With r2SCAN+U, we obtain for PrMnGeO5 in P-1 a TN (without 4f moments) of 20 K, a molecular-field ordering temperature without the contribution of the 4f moments of 34 K, a Weiss temperature neglecting the 4f magnetic moments of 25 K, a bandwidth of the spin-wave dispersion of 7.4 meV, a maximum magnon propagation speed of 0.80 km s⁻¹ and a minimum spin-wave velocity of 0.38 km s⁻¹.

With r²SCAN, we obtain for Ga-1212 (GaCu2PrSr2O7) a TN (without 4f moments) of 193 K, a molecular-field ordering temperature without the contribution of the 4f moments of 349 K, a Weiss temperature neglecting the 4f magnetic moments of -315 K, a bandwidth of the spin-wave dispersion of 406 meV and a maximum magnon propagation speed of 130 km s⁻¹.

Calculations on huntite-type SmFe3B4O12 with r2SCAN+U yield a TN (without 4f moments) of 37 K, a molecular-field ordering temperature without the contribution of the 4f moments of 66 K, a Weiss temperature neglecting the 4f magnetic moments of -107 K, a bandwidth of the spin-wave dispersion of 8.3 meV, a maximum magnon propagation speed of 3.2 km s⁻¹ and a minimum spin-wave velocity of 2.2 km s⁻¹.

Calculations on tetragonal CoNd2BaS5 in I4/mcm with r²SCAN yield a TN (without 4f moments) of 43 K, a molecular-field ordering temperature without the contribution of the 4f moments of 59 K, a Weiss temperature neglecting the 4f magnetic moments of -59 K, a bandwidth of the spin-wave dispersion of 10 meV, a maximum magnon propagation speed of 6.6 km s⁻¹ and a minimum spin-wave velocity of 4.8 km s⁻¹.